{"compound": "wurtzite GaN", "space_group": "P63mc", "system": "S on N's site next to Sc on Ga's site, charge +1, C3v symmetry", "method": "RPBE at r2SCAN's lattice", "interatomic distance d_S–Ga from the defect S, averaged over 3 adjacent Ga atoms [angstrom]": 2.249}